Simulation summary

When [Fe(NO3)2(H2O)3](aq) (pentagonal bipyramidal, quintet, ligand bound by 4 O; ligand, in any protonation state: nitrate) is calculated with B3LYP-D4/C-PCM with 12 explicit outer waters, the average Fe–O bond distance to the ligand is 2.309 angstrom, the ⟨r(Fe–OH2)⟩ is 2.128 angstrom, the no. of H-bonds donated to outer H₂O is 6 and the count of accepted hydrogen bonds from outer-sphere water is 6.